Computed values

According to HSE06 hybrid DFT, the V_O + 2F defect close to the β-Ga₂O₃(-201)/amorphous Al₂O₃ interface (depth 1.1 Å in β-Ga₂O₃ (from interface 1)) (remark: one site in one model; not checked against measurements) has a binding energy (positive if bound) relative to 2 separate atoms of interstitial F 4.5 Å into the β-Ga2O3 (Fermi level at the CBM of β-Ga2O3) of 2.06 eV.
At the PBEsol ΔSCF on r2SCAN+rVV10 geometries level, an O atom (bonded to C and Si, and to Zr of the surface; one of 3 alike) of intact adsorbed Si(OEt)4 on clean monoclinic ZrO₂(-111) surface (0.75 nm⁻² coverage) (remark: not checked against measurements) shows an O 1s core-level shift relative to O bonded to C and Si in gas-phase TEOS of -0.02 eV.
According to r2SCAN meta-GGA, an O atom (bonded to 3 In and 1 Ga; 3.59 Å from the defect) at interstitial H (charge +1; as a hydroxyl; nearest metals In at 2.4 Å, In at 2.6 Å, In at 2.6 Å, In at 2.8 Å and In at 2.9 Å) in amorphous In-Ga oxide (In:Ga = 3:1) (remark: not checked against measurements; a learned potential made the glass; without the cell's charged background, about 0.2 eV higher per unit of positive charge; with the core hole its sign may differ) has an O 1s binding energy shift without final-state effects, relative to the O average in the defect-free film of 0.27 eV and an initial-state oxygen 1s core-electron binding energy minus that of the same atom without the defect of 0.25 eV.
At the LAK ΔSCF on r2SCAN geometries level, a Zn atom (neighbours O at 1.92, 1.95, 1.97 and 2.13 Å; nearest metal Zn at 2.94 Å; 2.45 Å from the defect) at interstitial H (charge +1; as a hydroxyl; nearest metals Zn at 2.4 Å, Zn at 2.4 Å, Zn at 2.5 Å, Zn at 2.8 Å and Zn at 2.8 Å) in amorphous In-Zn oxide (In:Zn = 1:5) (remark: not checked against measurements; a learned potential made the glass; without the cell's charged background, about 0.2 eV higher per unit of positive charge) shows a Zn 2p binding energy relative to the average for zinc in the defect-free film of -0.13 eV.
At the r2SCAN+rVV10 level, the band of the wag of CH2 bonded to C and Si (mixed with the rock of CH3 bonded to C; one mode per cell) at the reacting site after the step O-H* + Si(nPr)Cl3 → O-Si(nPr)Cl2* + HCl on (101) surface of α-cristobalite SiO₂ with 4.9 Q³ silanols/nm² (cell covering 1.6 square nanometres) (remark: the product may have lower forms) shows an assigned motion's contribution to the vibrational band of 72 %.
At the r2SCAN ΔSCF on HSE06 geometries level, an Al atom (bonded to 4 O at 1.75 to 1.82 Å; 1.3 Å from the defect's centre; 0.1 Å into the amorphous InGaZnO4 from the interface) at an O vacancy with added 2 Cl (charge 0; 0.9 Å into the amorphous InGaZnO4 from the interface) in a stack of amorphous InGaZnO₄ capped with amorphous Al₂O₃ (remark: atoms' shifts narrowly missed their lab check; one small model of the interface; includes a wider rearrangement of the stack; the frozen core made Al's shifts 12% off in test molecules) shows a XPS binding-energy shift of Al 2p from the same atom's defect-free value of 0.43 eV.
According to r2SCAN+rVV10//rev-vdW-DF2, the reaction 13 Al(CH3CH(CH2)CH3)3(g) + 3 TiI4(g) → Ti3Al(s) + 12 Al(CH3CH(CH2)CH3)2I(g) + 15/2 CH3CH(CH3)CH3(g) + 15/2 CH3C(CH2)CH3(g) (remark: this method missed its lab check, putting depositions too far uphill) has an electronic energy change of the reaction, ΔE of -0.58 eV, a Gibbs free energy of reaction at 200 °C and 1 bar partial pressure of each gas of -9.53 eV, a Gibbs free energy of reaction at 300 °C and 1 bar partial pressure of each gas of -11.31 eV and a Gibbs free energy of reaction at 400 °C and 1 bar partial pressure of each gas of -13.08 eV.
According to GGA-PBEsol, the band of the C-O stretch of CO bonded to Mo (the higher in wavenumber of 2 such; one mode per cell) at the reacting site after the step Mo(CO)6 → Mo(CO)5* + CO* on bare (111)-oriented Al (cell covering 1.1 square nanometres) (remark: the product may have lower forms) has a mean bond length ⟨r⟩ of the stretching bonds of 1.156 angstrom.
According to r2SCAN meta-GGA, Si:V (Fd-3m, 3.12 at.% substitutional, N_V = 1.5×10²¹ cm⁻³) (periodically repeated neutral dopants, lattice constants fixed at the undoped r2SCAN values, no SOC) (remark: not checked against measurements; its carriers are neither clearly free nor bound; the valence band edge is ill-defined) has a change in energy with doping of the lowest level split from the top of the valence band, for minority spin of -0.689 eV, a host VBM character of the lowest VBM-derived minority-spin level of 15 %, a doping-induced energy shift of the second-lowest VBM sublevel, minority spin of 0.069 eV and a host VBM character of the second-lowest VBM-derived minority-spin level of 73 %.
At the r2SCAN meta-GGA level, an O atom (bonded to 1 In and 3 Ga; to 3 Ga without the defect; 2.55 Å from the defect) at an O vacancy (charge 0; the missing O was bonded to 1 In and 2 Ga; nearest metals Ga at 1.6 Å, In at 1.7 Å, Ga at 1.9 Å, Ga at 3.0 Å and Ga at 3.4 Å) in amorphous In-Ga oxide (In:Ga = 1:2) (remark: not checked against measurements; a learned potential made the glass; with the core hole its sign may differ) shows an O 1s binding energy shift without final-state effects, relative to the O average in the defect-free film of 1.26 eV and an initial-state oxygen 1s core-electron binding energy minus that of the same atom without the defect of 0.51 eV.
According to r2SCAN+rVV10, a surface O atom (bonded to Zn and 2 Ga, and to Zr of the adsorbate; 0.5 Å below the adsorbate-free surface's top heavy atom) beside the adsorbed product of the step O-H* + O-Zr(C5H5)(NMe2)2* → (O)2Zr(C5H5)(NMe2)* + HNMe2 (earlier: ZrCp(NMe2)3 binds at O-H and loses NMe2 as HNMe2) on a-InGaZnO₄ (6.9 OH/nm²) (0.86 nm⁻² coverage) (remark: one small patch, and a learned potential made the glass; the surface is metastable, as it has a lower form; the product may have lower forms) has an O-Zn bond distance of 1.95 angstrom, an O-Ga bond length (min) of 1.97 angstrom, a maximum O–Ga bond length of 2.11 angstrom and an O–Zr bond length to the adsorbate of 2.27 angstrom.
At the HISS level, Ga on Hf's site near the interface of amorphous HfO2 on amorphous InGaZn4O7 (1.2 Å into the amorphous HfO2 from interface 2, at a site bonded to 6 O) (remark: one site in one model; shallow levels aren't counted) shows a stable defect charge at EF − EV = 0, with EV that of a-InGaZn₄O₇ of 1 e and a charge state of lowest formation energy at the conduction band minimum of amorphous InGaZn₄O₇ of -1 e.